DFT results

Task: estimate the DFT (PBEsol) result for InGaAl₂O₆ [Cm, No. 8] (+3% biaxial strain in the (010) plane).
Answer: calculated direct band gap 2.554 eV

Q: What does GLLB-SC give for SnGeSeTe [Pmn2₁, No. 31] (+0.75% uniaxial strain along [100])?
A: The directionally averaged hole effective mass (harmonic mean) is 0.200 m0.